Task: estimate the PBEsol on HSE06 geometries result for a Si dangling bond (backed by three Si, a model of the Pb1 centre) with added OH (charge 0; 0.5 Å into the amorphous SiO2 from the interface; nearest its centre are O at 0.5 Å, H at 1.0 Å and Si at 1.3 Å) in a stack of SiO2 on Si(001) (remark: atoms' shifts narrowly missed their lab check; one small model of the interface).
Answer: initial-state Si 2p binding-energy shift caused by the defect (one atom 1.3 Å from the defect's centre) 0.48 eV, initial-state O 1s binding-energy shift caused by the defect (one atom 2.7 Å from the defect's centre) 0.38 eV, initial-state Si 2p binding-energy shift caused by the defect (one atom 3.0 Å from the defect's centre) -0.02 eV, initial-state Si 2p binding-energy shift caused by the defect (one atom 3.1 Å from the defect's centre) -0.13 eV, initial-state Si 2p binding-energy shift caused by the defect (one atom 3.2 Å from the defect's centre) -0.10 eV and initial-state O 1s binding-energy shift caused by the defect (mean over 2 atoms 3.2 Å from the defect's centre) 0.09 eV